Calculated properties

According to MS0, NiHfSr₂O₆ (P4/mmm) ((110) in-plane biaxial strain of -2.25%) has a largest local spin magnetic moment μ_spin of 0.668 Bohr magnetons.